Simulation summary

Calculations on BeZnMg6S8 (Amm2) with DFT (PBEsol) (remark: doubtful) yield a hole mass (harmonic mean over directions) of 0.615 m_e.

Calculations on aluminium orthovanadate (Cmcm, orthorhombic) with HSE06 hybrid DFT yield a hole mass (harmonic mean over directions) of 1.836 m_e.

With DFT (PBEsol), we obtain for ordered CdSe₀.₂Te₀.₈ (I-4m2, tetragonal) a hole mass (harmonic mean over directions) of 0.135 m_e, a shear modulus (Hill average) of 14.32 GPa, a Young's modulus (Hill average) of 38.66 GPa, an elastic constant C11 of 66.65 GPa and an elastic constant C12 of 25.86 GPa.

Calculations on CdZn₃STe₃ (Cm, monoclinic) with DFT (PBEsol) yield a hole mass (harmonic mean over directions) of 0.191 m_e.

Calculations on a 2D slab of CrTe₂I (C2/m, monoclinic) (1-layer) with rVV10 yield a hole mass (harmonic mean over directions) of 8.748 m_e and a largest spin moment on one atom of 3.074 μB.

With DFT (PBEsol), we obtain for ScMoO₄F (C2/m, monoclinic) (remark: doubtful) a hole mass (harmonic mean over directions) of 4.053 m_e.

Calculations on Cd₂Zn₃SSe₄ (C2, monoclinic) with DFT (PBEsol) yield a hole mass (harmonic mean over directions) of 0.235 m_e, a shear modulus (Hill average) of 23.15 GPa, a Young's modulus (Hill average) of 61.71 GPa, a Poisson's ratio (Hill average) of 0.333 and a longitudinal speed of sound in a polycrystal of 4.150 km/s.

With r²SCAN+D3(BJ), we obtain for a sheet of AgNCO (P21/m) (1 layer) a hole mass (harmonic mean over directions) of 1.052 m_e.

Calculations on Be₂Mg₄TeSe₂S₃ (Cm, monoclinic) with DFT (PBEsol) yield a hole mass (harmonic mean over directions) of 0.497 m_e and an energy of mixing from BeMg2Te2Se and BeMg2SeS2 in the Cm structure of 53.68 meV/atom.

With TPSS, we obtain for BaAsP₂ (P-1, triclinic) a hole mass (harmonic mean over directions) of 0.553 m_e.

Calculations on Cd₈SeSTe₆ (Pm, monoclinic) with PBEsol+D3(BJ) yield a hole mass (harmonic mean over directions) of 0.138 m_e.

With r2SCAN meta-GGA, we obtain for FeOsIn6 (Pmn21) a hole mass (harmonic mean over directions) of 0.923 m_e, a median energy of the optical transitions of 2.581 eV and an energy of mixing from OsIn3 and FeIn3 in the P42/mnm structure of 1.913 meV/atom.

With optB88-vdW, we obtain for the barium tantalum sulfide BaTa₂S₆ (C2/m, monoclinic) (remark: doubtful) a hole mass (harmonic mean over directions) of 0.553 m_e.

With DFT (PBEsol), we obtain for Sr₄SiGeO₈ (Pc, monoclinic) (remark: doubtful) a hole mass (harmonic mean over directions) of 2.730 m_e.

Calculations on Zn₂InAsN₄ (Pmn2₁, orthorhombic) with mBEEF yield a hole mass (harmonic mean over directions) of 0.463 m_e.

With r2SCAN meta-GGA, we obtain for CuHfNS (R-3m, rhombohedral) a hole mass (harmonic mean over directions) of 0.948 m_e.

With rVV10, we obtain for a sheet of Ga6Te4SeS (Cm) (2 layers) a hole mass (harmonic mean over directions) of 1.801 m_e.

With LAK, we obtain for the magnesium lead tin selenide MgPb₂Sn₂Se₅ (Imm2, orthorhombic) a hole mass (harmonic mean over directions) of 0.208 m_e.

Calculations on TlMnAsI6 (P312) with GAM yield a hole mass (harmonic mean over directions) of 0.660 m_e and a largest spin moment on one atom of 4.428 μB.

With r2SCAN meta-GGA, we obtain for HMgOF (Pmn21) (remark: doubtful) a hole mass (harmonic mean over directions) of 1.700 m_e.

Calculations on chalcopyrite zinc germanium dinitride with r2SCAN meta-GGA yield a hole mass (harmonic mean over directions) of 0.446 m_e.

With r2SCAN meta-GGA, we obtain for the rubidium sodium phosphide Rb₂NaP (P6₃/mmc, hexagonal) (remark: doubtful) a hole mass (harmonic mean over directions) of 1.163 m_e.

Calculations on the cesium potassium scandium telluride Cs₃KSc₄Te₈ (Imm2, orthorhombic) with DFT (PBEsol) yield a hole mass (harmonic mean over directions) of 0.323 m_e and an energy of mixing from CsScTe2 and KScTe2 in the P63/mmc structure of 4.482 meV/atom.

With DFT (PBEsol), we obtain for Al₂Se₂Te (I4₁md, tetragonal) (remark: doubtful) a hole mass (harmonic mean over directions) of 0.518 m_e.

Calculations on Al2Sn2Si2O11 (P-1) with r²SCAN+D3(BJ) yield a hole mass (harmonic mean over directions) of 3.338 m_e.

With r²SCAN+rVV10, we obtain for the strontium ruthenium iron oxide SrRuFeO₆ (P312, trigonal) (remark: doubtful: the gap is so narrow that the bands may be inverted) a hole mass (harmonic mean over directions) of 3.055 m_e.

With r2SCAN meta-GGA, we obtain for the calcium scandium copper selenide CaScCuSe₃ (P2₁/m, monoclinic) a hole mass (harmonic mean over directions) of 0.695 m_e.

Calculations on BaCuPS₄ (I-4, tetragonal) with DFT (PBEsol) (remark: doubtful) yield a hole mass (harmonic mean over directions) of 3.288 m_e.

Calculations on Al₂Ga₄SeS₅ (Cm, monoclinic) with rMS-RPBEl yield a hole mass (harmonic mean over directions) of 0.622 m_e.

With HSE06 hybrid DFT, we obtain for the calcium magnesium fluoride CaMg₃F₈ (Pm-3m, cubic) a hole mass (harmonic mean over directions) of 1.975 m_e.

Calculations on MgAg₂SiTe₄ (I-42m, tetragonal) with HSE06 hybrid DFT yield a hole mass (harmonic mean over directions) of 0.295 m_e.

Calculations on Sc2Te3 (P21/m) with MS1 yield a hole mass (harmonic mean over directions) of 0.248 m_e.